DFT results

GGA-PBEsol gives tetragonal PbSnSe₂ (P4/nmm, no. 129) an energy of formation of -0.49 eV per atom. HSE predicts that trigonal Hf₂Ti₂O (P3̄m1, no. 164) has an energy of formation of -0.96 eV per atom. HSE gives cubic VCu (Pm3̄m, no. 221) an energy of formation of 0.35 eV per atom. PET-MAD-S 1.6 (machine-learned potential) gives hexagonal LaTeF (P6̄m2, no. 187) an energy of formation of -3.11 eV per atom.